Simulation summary

| Formula | System | Method | Remark | Transition-state energy relative to the adsorbed reactant [eV] |
|---|---|---|---|---|
| loss of one H atom from adsorbed CH3C(CH)CH2 to the Mo(321) surface, leaving CH3C(CH)CH* and H* | - | RPBE//rev-vdW-DF2 | - | 0.80 |
| reaction cyclo[CH2CH2CH2CHCH2CH2CHCH]* → cod* + H* on Al-terminated θ-CuAl2(001) | cod: 1,5-cyclooctadiene | rev-vdW-DF2 | this method missed its lab check; the surface itself rearranges | 1.18 |